Calculated properties

1. CrTiSbO6 (space group P42nm): r2SCAN+U one-dimensional rms displacement of Cr atoms at 298 K 0.053 Å, one-dimensional rms displacement of Ti atoms at 298 K 0.059 Å, one-dimensional rms displacement of Sb atoms at 298 K 0.050 Å, one-dimensional rms displacement of O atoms at 298 K 0.069 Å
2. Pd9Si2 (space group Pnma): DFT (r2SCAN) one-dimensional rms displacement of Pd atoms at 298 K 0.083 Å, one-dimensional rms displacement of Si atoms at 298 K 0.093 Å
3. Sr2TiO3F2 (space group P4/nmm): DFT (r2SCAN) one-dimensional rms displacement of Sr atoms at 298 K 0.088 Å, one-dimensional rms displacement of Ti atoms at 298 K 0.071 Å, one-dimensional rms displacement of O atoms at 298 K 0.099 Å, one-dimensional rms displacement of F atoms at 298 K 0.115 Å
4. LaYV2O8 (space group I-4m2): DFT (r2SCAN) one-dimensional rms displacement of La atoms at 298 K 0.072 Å, one-dimensional rms displacement of Y atoms at 298 K 0.076 Å, one-dimensional rms displacement of V atoms at 298 K 0.072 Å, one-dimensional rms displacement of O atoms at 298 K 0.103 Å
5. LaRuSi2 (space group P21/m): DFT (r2SCAN) one-dimensional rms displacement of La atoms at 298 K 0.072 Å, one-dimensional rms displacement of Ru atoms at 298 K 0.064 Å, one-dimensional rms displacement of Si atoms at 298 K 0.076 Å
6. MgF2 (space group Pbcn): DFT (r2SCAN) one-dimensional rms displacement of Mg atoms at 298 K 0.076 Å, one-dimensional rms displacement of F atoms at 298 K 0.089 Å
7. Sr3Cr2Ge3O12 (space group Ia-3d): r2SCAN+U one-dimensional rms displacement of Sr atoms at 298 K 0.072 Å, one-dimensional rms displacement of Cr atoms at 298 K 0.058 Å, one-dimensional rms displacement of Ge atoms at 298 K 0.058 Å, one-dimensional rms displacement of O atoms at 298 K 0.073 Å
8. BiB2O4F (space group P32): DFT (r2SCAN) one-dimensional rms displacement of Bi atoms at 298 K 0.073 Å, one-dimensional rms displacement of B atoms at 298 K 0.072 Å, one-dimensional rms displacement of O atoms at 298 K 0.085 Å, one-dimensional rms displacement of F atoms at 298 K 0.117 Å
9. Ba2Mn2O5 (space group Pbam): r2SCAN+U one-dimensional rms displacement of Ba atoms at 298 K 0.071 Å, one-dimensional rms displacement of Mn atoms at 298 K 0.060 Å, one-dimensional rms displacement of O atoms at 298 K 0.082 Å
10. kröhnkite-type Na2Mn(SO4)2·2H2O: r2SCAN+U one-dimensional rms displacement of Na atoms at 298 K 0.167 Å, one-dimensional rms displacement of Mn atoms at 298 K 0.109 Å, one-dimensional rms displacement of H atoms at 298 K 0.168 Å, one-dimensional rms displacement of S atoms at 298 K 0.097 Å, one-dimensional rms displacement of O atoms at 298 K 0.124 Å
11. tetragonal CsAuCl3 perovskite: r2SCAN+rVV10 one-dimensional rms displacement of Cs atoms at 298 K 0.177 Å, one-dimensional rms displacement of Au atoms at 298 K 0.126 Å, one-dimensional rms displacement of Cl atoms at 298 K 0.166 Å
12. caesium peroxide (space group Immm): r2SCAN+rVV10 one-dimensional rms displacement of Cs atoms at 298 K 0.151 Å, one-dimensional rms displacement of O atoms at 298 K 0.159 Å
13. SrRu2O6 (space group P63/mcm): DFT (r2SCAN) one-dimensional rms displacement of Sr atoms at 298 K 0.088 Å, one-dimensional rms displacement of Ru atoms at 298 K 0.072 Å, one-dimensional rms displacement of O atoms at 298 K 0.094 Å
14. antifluorite rubidium(I) oxide: r2SCAN+rVV10 one-dimensional rms displacement of Rb atoms at 298 K 0.145 Å, one-dimensional rms displacement of O atoms at 298 K 0.142 Å
15. V2Co2GaSb (space group I-42d): DFT (r2SCAN) one-dimensional rms displacement of V atoms at 298 K 0.064 Å, one-dimensional rms displacement of Co atoms at 298 K 0.063 Å, one-dimensional rms displacement of Ga atoms at 298 K 0.069 Å, one-dimensional rms displacement of Sb atoms at 298 K 0.061 Å
16. Heusler Ni2ZrIn: DFT (r2SCAN) one-dimensional rms displacement of Ni atoms at 298 K 0.107 Å, one-dimensional rms displacement of Zr atoms at 298 K 0.073 Å, one-dimensional rms displacement of In atoms at 298 K 0.078 Å